When Fe$_{i}$ in wurtzite gallium mononitride (charge +3, spin 5/2, about C3v symmetry, nucleus: Ga with 4 N at 1.84 to 2.15 Å and 1 Fe at 2.43 Å, 2.43 Å from the atom with the most spin, mean of 3 alike) is calculated with PBEsol on HSE06 geometries, the nuclear quadrupole coupling constant (NQCC) of gallium-69 is -51.6 MHz and the Voronoi atomic spin population ρ is 0.004 electrons.
We ran optB88-vdW//rev-vdW-DF2 on atomic O adsorbed on Rh(111) precovered with 1.9 (Cp) per nm² (1.57 nm² cell) (remark: the same calculation in rev-vdW-DF2 missed its lab check on clean surfaces) and found that its formation energy w.r.t. H$_2$O(g) + H$_2$(g) is 0.13 eV.
When the gas-phase dissociation TiF2Cl⁻ → TiFCl⁻ + F is calculated with ωB97M-V//ωB97X-D3(BJ) (remark: not checked against measurements; a ground state's spin is unsure), the energy of dissociation at 0 K is 6.40 eV.
When a Ga atom (bonded to 4 O; 3.74 Å from the defect) at an O vacancy (charge 0; the missing O was bonded to 3 Ga; nearest metals Ga at 1.3 Å, Ga at 1.7 Å, Ga at 2.4 Å, Ga at 3.3 Å and Ga at 3.7 Å) in amorphous Ga$_2$O$_3$ is calculated with r²SCAN (remark: such values missed their lab check; a learned potential made the glass; the sign means little, as η is near 1), the ⁷¹Ga quadrupolar coupling constant C_Q is -21.0 MHz and the asymmetry η$_Q$ of the quadrupole coupling tensor is 0.93.
When zb-Al$_{0.67}$Sc$_{0.33}$N with 18.8% of the cations replaced by Be and 6.25% of the N sites left vacant for charge compensation (σ = 0, single SQS configuration, Al$_{23}$Sc$_{16}$Be$_9$N$_{45}$) is calculated with PBEsol (remark: not checked against measurements), the unit-cell dimension a is 4.484 Å.
We ran ωB97M-V//ωB97X-D3(BJ) on the gas-phase dissociative electron attachment e⁻ + NbCl4(NHMe) → NbCl3(NHMe) + Cl⁻ (remark: not checked against measurements) and found that its thermochemical threshold at 0 K is -0.67 eV.
We ran r²SCAN on an Cu atom dissolved interstitially in amorphous CaMgSi$_2$O$_6$ (charge state -1, ground-state site in each structural model, averaged over models) (remark: a learned potential made the glass) and found that its Bader charge of Cu is -0.06 e and its N↑ − N↓ is 0 Bohr magnetons.
We ran PW6B95-D3(BJ)//ωB97X-D3(BJ) on the gas-phase reaction HF + cyclo[NHSiH2NHSiH2] → NH2SiH2NHSiH2F (second reactant: a molecular model of a silazane ring of two Si; surface modeled: silicon nitride) (remark: not checked against measurements; a structure keeps a stray imaginary mode) and found that its singlet TS enthalpy relative to isolated reactants (T = 298 K) is 33.9 kJ/mol.
We ran scalar-relativistic LDA on an isolated neutral O–Os atom pair (lowest electronic state found, relative to the separated-atom limit) (remark: not checked against measurements) and found that its V(r = 0.5 Å) is 891.1 eV, its V(r = 0.6 Å) is 481.1 eV and its V(r = 0.7 Å) is 261.0 eV.
When the gas-phase dissociation MoCl4(PMe3)⁺ → MoCl3(PMe3)⁺ + Cl is calculated with ωB97M-V//ωB97X-D3(BJ) (remark: not checked against measurements), the energy of dissociation at 0 K is 1.78 eV.
We ran r2SCAN+rVV10 on the reaction Si-N + NH3 → Si-NH2 + H-N of one molecule with one Si-N bond in hydrogenated silicon-rich silicon nitride (SRN, a-SiN:H, H atomic fraction 13%) represented by Si$_{52}$N$_{56}$H$_{16}$ (at one 1.78 Å bond picked as typical, with the attacked Si bonded to 3 N and 1 Si, and the leaving N to 3 Si at angles of 116° and 122° to the bond) (remark: the glass is a bond-switching model; the attacked bond doesn't fully break) and found that its zero-point energy correction to the transition-state energy relative to the free gas and the empty glass is 0.00 eV and its zero-point energy correction to the reaction energy (relative to the free gas and the empty glass) is 0.13 eV.
When an In atom (bonded to 6 O at 2.13 to 2.35 Å) in amorphous In-Ga-Zn oxide (In:Ga:Zn = 3:1:2) (defect-free, quenched sample 2) is calculated with r²SCAN (remark: such values missed their lab check, which had only other elements; a learned potential made the glass), the C_Q (e²qQ/h) of ¹¹⁵In is -143 MHz and the asymmetry η$_Q$ of the quadrupole coupling tensor is 0.41.